Computed values

Compound	System	Method	Remark	Initial-state chemical shift of the oxygen 1s binding energy for one atom 2.0 Å from the centre of the defect, referenced to the perfect lattice [eV]	Initial-state O 1s core-level binding-energy shift relative to the perfect crystal (single atom 2.1 Å from the defect center, lower value of the 2 inequivalent sites at that distance) [eV]	Initial-state O 1s core-level binding energy shift relative to the pristine crystal for an atom 2.1 Å from the defect center (higher value of 2 inequivalent site types at that distance) [eV]	Initial-state O 1s core-level binding-energy shift relative to the perfect crystal (single atom 2.2 Å from the defect center, lower value of the 2 inequivalent sites at that distance) [eV]	Initial-state O 1s core-level binding energy shift relative to the pristine crystal for an atom 2.2 Å from the defect center (higher value of 2 inequivalent site types at that distance) [eV]	Initial-state chemical shift of the oxygen 1s binding energy for one atom 2.3 Å from the centre of the defect, referenced to the perfect lattice [eV]
monoclinic HfO2	Os at the Hf position, net charge -2 e	DFT (r2SCAN)	such values missed their lab check	-0.12	-0.50	-0.02	-0.45	-0.19	-0.62